β-Si3N4, complex formed by Ti replacing Si and a N monovacancy, on the N site with 3 Si neighbours at a mean 1.74 Å, net spin 1 μB at charge -2 and 2 μB at charge -3; r2SCAN + one-dimensional multiphonon theory with HSE06 coupling (remark: the spin is unsure; the repulsion is overstated; such values missed their lab check badly, and real capture can be far faster); direct nonradiative multiphonon electron capture cross section at T = 300 K, initial charge state -2: 3.5e-22 cm²
sapphire (Al2O3), Hg replacing Al, net spin 2 μB at charge +1 and 1 μB at charge 0; HISS + one-dimensional multiphonon theory with HSE06 coupling (remark: such values missed their lab check badly, and real capture can be far faster); hole capture cross-section σp at 300 K via direct multiphonon emission, defect charge q = 0 before capture: 3.4e-18 cm²
GaN, complex formed by Sc replacing Ga and the N self-interstitial, net spin 1 μB at charge +2 and 2 μB at charge +1; HSE06 + one-dimensional multiphonon theory (remark: the carrier changes its orbital on the way; from an extrapolated curve; such values missed their lab check badly, and real capture can be far faster); hole capture cross-section σp at 300 K via direct multiphonon emission, defect charge q = +1 before capture: 7.6e-18 cm²; hole capture cross-section σp at 150 K via direct multiphonon emission, defect charge q = +1 before capture: 4.7e-19 cm²; hole capture cross-section σp at 450 K via direct multiphonon emission, defect charge q = +1 before capture: 3.8e-17 cm²; Cp (300 K, direct multiphonon capture, defect charge q = +1 before capture): 7.7e-11 cm³/s; Ea(σp) near 300 K, q = +1 before capture: 0.11 eV
rutile TiO2 [P42/mnm], Au on Ti's site, net spin 1 μB at charge -2 and 0 μB at charge -3, in a metastable form at charge -2; r2SCAN + one-dimensional multiphonon theory with HSE06 coupling (remark: the carrier changes its orbital on the way; depends on the cell's size; a lower state was found; such values missed their lab check badly, and real capture can be far faster); direct nonradiative multiphonon electron capture cross section at T = 300 K, initial charge state -2: 1.4e-15 cm²
monoclinic ZrO2 [P21/c], Sb on Zr's site, net spin 1 μB at charge 0 and 0 μB at charge -1; HSE06 + one-dimensional multiphonon theory (remark: one charge is never the lowest (negative U); such values missed their lab check badly, and real capture can be far faster); direct nonradiative multiphonon electron capture cross section at T = 300 K, initial charge state 0: 1.3e-18 cm²; direct nonradiative multiphonon electron capture cross section at T = 150 K, initial charge state 0: 4.6e-19 cm²; direct nonradiative multiphonon electron capture cross section at T = 450 K, initial charge state 0: 4.3e-18 cm²; direct multiphonon electron capture coefficient at 300 K for the defect in charge state 0: 8.4e-12 cm³/s; local Arrhenius activation energy of the electron-capture cross-section σn at about 300 K, trap charge 0 before capture: 0.07 eV
InP, Ru replacing In, net spin 1 μB at charge 0 and 2 μB at charge -1; HISS + one-dimensional multiphonon theory with HSE06 coupling (remark: from an extrapolated curve; other routes probably dominate; such values missed their lab check badly, and real capture can be far faster); direct nonradiative multiphonon electron capture cross section at T = 300 K, initial charge state 0: 5.7e-20 cm²
4H-SiC, complex formed by P replacing Si and a C monovacancy, on the quasi-cubic site of C and the quasi-cubic site of Si, net spin 1 μB at charge +2 and 0 μB at charge +1, in a metastable form at charge +1; DD-r2SCAN + one-dimensional multiphonon theory with HSE06 coupling (remark: other routes probably dominate; such values missed their lab check badly, and real capture can be far faster); hole capture cross-section σp at 300 K via direct multiphonon emission, defect charge q = +1 before capture: 1.3e-23 cm²
zinc-blende GaP [F-43m], Pd on Ga's site, net spin 2 μB at charge +1 and 3 μB at charge 0; HSE06 + one-dimensional multiphonon theory (remark: the spin is unsure; from an extrapolated curve; such values missed their lab check badly, and real capture can be far faster); hole capture cross-section σp at 300 K via direct multiphonon emission, defect charge q = 0 before capture: 3.8e-14 cm²; hole capture cross-section σp at 150 K via direct multiphonon emission, defect charge q = 0 before capture: 5.3e-14 cm²; hole capture cross-section σp at 450 K via direct multiphonon emission, defect charge q = 0 before capture: 2.9e-14 cm²; Cp (300 K, direct multiphonon capture, defect charge q = 0 before capture): 5.5e-07 cm³/s; Ea(σp) near 300 K, q = 0 before capture: -0.01 eV
Si, complex formed by substitutional Zn and an interstitial Na atom, net spin 1 μB at charge 0 and 0 μB at charge -1; HSE06 + one-dimensional multiphonon theory (remark: from an extrapolated curve; other routes probably dominate; such values missed their lab check badly, and real capture can be far faster); direct nonradiative multiphonon electron capture cross section at T = 300 K, initial charge state 0: 4.4e-20 cm²; direct nonradiative multiphonon electron capture cross section at T = 150 K, initial charge state 0: 1e-22 cm²; direct nonradiative multiphonon electron capture cross section at T = 450 K, initial charge state 0: 8.9e-19 cm²; direct multiphonon electron capture coefficient at 300 K for the defect in charge state 0: 9.1e-13 cm³/s; local Arrhenius activation energy of the electron-capture cross-section σn at about 300 K, trap charge 0 before capture: 0.21 eV
GaAs, complex formed by an As monovacancy and an interstitial H atom, net spin 1 μB at charge -1 and 0 μB at charge -2; DD-r2SCAN + one-dimensional multiphonon theory with HSE06 coupling (remark: one charge is never the lowest (negative U); the same atoms are lower as another defect; one vibration describes it poorly; such values missed their lab check badly, and real capture can be far faster); direct nonradiative multiphonon electron capture cross section at T = 300 K, initial charge state -1: 5.1e-19 cm²
rutile SnO2 [P4_2/mnm, tetragonal], Ag replacing Sn, net spin 0 μB at charge +1 and 1 μB at charge 0; HSE06 + one-dimensional multiphonon theory (remark: the carrier changes its orbital on the way; other routes probably dominate; such values missed their lab check badly, and real capture can be far faster); hole capture cross-section σp at 300 K via direct multiphonon emission, defect charge q = 0 before capture: 6.9e-19 cm²; hole capture cross-section σp at 150 K via direct multiphonon emission, defect charge q = 0 before capture: 1.1e-18 cm²; hole capture cross-section σp at 450 K via direct multiphonon emission, defect charge q = 0 before capture: 5.2e-19 cm²; Cp (300 K, direct multiphonon capture, defect charge q = 0 before capture): 6.9e-12 cm³/s; Ea(σp) near 300 K, q = 0 before capture: -0.02 eV
InGaZnO4 [P2/m], Li on Zn's site next to N on O's site, with its cations ordered, on the O site with 2 Ga + 2 Zn neighbours at a mean 2.03 Å, net spin 2 μB at charge +2 and 1 μB at charge +1, in a metastable form at charge +2; HSE06 + one-dimensional multiphonon theory (remark: one charge is never the lowest (negative U); such values missed their lab check badly, and real capture can be far faster); hole capture cross-section σp at 300 K via direct multiphonon emission, defect charge q = +1 before capture: 4.3e-19 cm²; hole capture cross-section σp at 150 K via direct multiphonon emission, defect charge q = +1 before capture: 2.3e-20 cm²; hole capture cross-section σp at 450 K via direct multiphonon emission, defect charge q = +1 before capture: 1.7e-18 cm²; Cp (300 K, direct multiphonon capture, defect charge q = +1 before capture): 3.5e-12 cm³/s; Ea(σp) near 300 K, q = +1 before capture: 0.10 eV
sinoite (Si2N2O), Ti replacing Si, net spin 0 μB at charge 0 and 1 μB at charge -1; HISS + one-dimensional multiphonon theory with HSE06 coupling (remark: such values missed their lab check badly, and real capture can be far faster); direct nonradiative multiphonon electron capture cross section at T = 300 K, initial charge state 0: 2.3e-23 cm²
tetragonal TiSrO3, Ir replacing Ti, net spin 2 μB at charge +1 and 1 μB at charge 0; HSE06 + one-dimensional multiphonon theory (remark: the carrier changes its orbital on the way; depends on the cell's size; may include a distortion of the host itself; from an extrapolated curve; depends on where the coupling is taken; such values missed their lab check badly, and real capture can be far faster); hole capture cross-section σp at 300 K via direct multiphonon emission, defect charge q = 0 before capture: 6.3e-18 cm²; hole capture cross-section σp at 150 K via direct multiphonon emission, defect charge q = 0 before capture: 4.6e-18 cm²; hole capture cross-section σp at 450 K via direct multiphonon emission, defect charge q = 0 before capture: 1.1e-17 cm²; Cp (300 K, direct multiphonon capture, defect charge q = 0 before capture): 4.1e-11 cm³/s; Ea(σp) near 300 K, q = 0 before capture: 0.03 eV
beta-Ga2O3 [C2/m], N on O's site next to a vacancy of O, on the O site with 4 Ga neighbours at a mean 2.01 Å and the O site with 4 Ga neighbours at a mean 2.01 Å, net spin 1 μB at charge +2 and 0 μB at charge +1, in a metastable form at charge +2; HSE06 + one-dimensional multiphonon theory (remark: the host also self-traps holes; the repulsion is overstated; such values missed their lab check badly, and real capture can be far faster); hole capture cross-section σp at 300 K via direct multiphonon emission, defect charge q = +1 before capture: 6.6e-20 cm²; hole capture cross-section σp at 150 K via direct multiphonon emission, defect charge q = +1 before capture: 2.3e-21 cm²; hole capture cross-section σp at 450 K via direct multiphonon emission, defect charge q = +1 before capture: 3.1e-19 cm²; Cp (300 K, direct multiphonon capture, defect charge q = +1 before capture): 4e-13 cm³/s; Ea(σp) near 300 K, q = +1 before capture: 0.11 eV
bixbyite In2O3, As replacing O, net spin 0 μB at charge +3 and 1 μB at charge +2, in a metastable form at charge +3; HSE06 + one-dimensional multiphonon theory (remark: it has rearranged away from the named sites; a lower electronic state was found; one charge is never the lowest (negative U); one vibration describes it poorly; from an extrapolated curve; other routes probably dominate; such values missed their lab check badly, and real capture can be far faster); direct nonradiative multiphonon electron capture cross section at T = 300 K, initial charge state +3: 2.5e-22 cm²; direct nonradiative multiphonon electron capture cross section at T = 450 K, initial charge state +3: 8.8e-20 cm²; direct multiphonon electron capture coefficient at 300 K for the defect in charge state +3: 6.4e-15 cm³/s; local Arrhenius activation energy of the electron-capture cross-section σn at about 300 K, trap charge +3 before capture: 0.45 eV
AlN, complex formed by Ti replacing Al and an interstitial H atom, net spin 1 μB at charge +1 and 0 μB at charge 0, in a metastable form at charge 0; HISS + one-dimensional multiphonon theory with HSE06 coupling (remark: one charge is never the lowest (negative U); a lower electronic state was found; such values missed their lab check badly, and real capture can be far faster); direct nonradiative multiphonon electron capture cross section at T = 300 K, initial charge state +1: 3.5e-15 cm²
MgO, Rh replacing Mg, net spin 1 μB at charge 0 and 2 μB at charge -1; HISS + one-dimensional multiphonon theory with HSE06 coupling (remark: the carrier changes its orbital on the way; depends on where the coupling is taken; such values missed their lab check badly, and real capture can be far faster); direct nonradiative multiphonon electron capture cross section at T = 300 K, initial charge state 0: 1.8e-19 cm²
hexagonal La2O3 [P-3m1], Bi on La's site, net spin 0 μB at charge 0 and 1 μB at charge -1, in a metastable form at charge 0; r2SCAN + one-dimensional multiphonon theory with HSE06 coupling (remark: one charge is never the lowest (negative U); from an extrapolated curve; other routes probably dominate; such values missed their lab check badly, and real capture can be far faster); direct nonradiative multiphonon electron capture cross section at T = 300 K, initial charge state 0: 2e-17 cm²
2H-MoS2, Re replacing Mo, net spin 0 μB at charge +1 and 1 μB at charge 0; HISS + one-dimensional multiphonon theory with HSE06 coupling (remark: the carrier changes its orbital on the way; other routes probably dominate; such values missed their lab check badly, and real capture can be far faster); hole capture cross-section σp at 300 K via direct multiphonon emission, defect charge q = 0 before capture: 1.4e-20 cm²
polar orthorhombic HfO2 [Pca2_1, orthorhombic], Sr replacing Hf, net spin 1 μB at charge -1 and 0 μB at charge -2; HSE06 + one-dimensional multiphonon theory (remark: one charge is never the lowest (negative U); from an extrapolated curve; near or past the s-wave limit, so it only shows fast capture; such values missed their lab check badly, and real capture can be far faster); hole capture cross-section σp at 300 K via direct multiphonon emission, defect charge q = -2 before capture: 1.5e-13 cm²; hole capture cross-section σp at 150 K via direct multiphonon emission, defect charge q = -2 before capture: 3.4e-13 cm²; hole capture cross-section σp at 450 K via direct multiphonon emission, defect charge q = -2 before capture: 8.8e-14 cm²; Cp (300 K, direct multiphonon capture, defect charge q = -2 before capture): 9.4e-07 cm³/s; Ea(σp) near 300 K, q = -2 before capture: -0.03 eV
ceria (CeO2) [Fm-3m], vacancy of O, net spin 0 μB at charge +2 and 1 μB at charge +1; HISS + one-dimensional multiphonon theory with HSE06 coupling (remark: from an extrapolated curve; near or past the s-wave limit, so it only shows fast capture; such values missed their lab check badly, and real capture can be far faster); direct nonradiative multiphonon electron capture cross section at T = 300 K, initial charge state +2: 1.1e-13 cm²
zinc-blende ZnS [F-43m], vacancy of S, net spin 0 μB at charge +2 and 1 μB at charge +1; HISS + one-dimensional multiphonon theory with HSE06 coupling (remark: one charge is never the lowest (negative U); such values missed their lab check badly, and real capture can be far faster); direct nonradiative multiphonon electron capture cross section at T = 300 K, initial charge state +2: 3.7e-14 cm²
alpha-quartz SiO2 [P3221], Mg on Si's site next to a vacancy of O, net spin 1 μB at charge -1 and 0 μB at charge -2, in a metastable form at charge -2; DD-r2SCAN + one-dimensional multiphonon theory with HSE06 coupling (remark: the repulsion is overstated; depends on where the coupling is taken; such values missed their lab check badly, and real capture can be far faster); direct nonradiative multiphonon electron capture cross section at T = 300 K, initial charge state -1: 1.2e-20 cm²
wurtzite BeO [P63mc], interstitial H, net spin 0 μB at charge +1 and 1 μB at charge 0, in a metastable form at charge +1; DD-r2SCAN + one-dimensional multiphonon theory with HSE06 coupling (remark: one charge is never the lowest (negative U); one vibration describes it poorly; the carrier changes its orbital on the way; from an extrapolated curve; near or past the s-wave limit, so it only shows fast capture; such values missed their lab check badly, and real capture can be far faster); direct nonradiative multiphonon electron capture cross section at T = 300 K, initial charge state +1: 3.4e-13 cm²
HfZrO4 [Pc], Si on Hf's site, net spin 0 μB at charge 0 and 1 μB at charge -1, in a metastable form at charge 0; DD-r2SCAN + one-dimensional multiphonon theory with HSE06 coupling (remark: from an extrapolated curve; such values missed their lab check badly, and real capture can be far faster); direct nonradiative multiphonon electron capture cross section at T = 300 K, initial charge state 0: 3.5e-17 cm²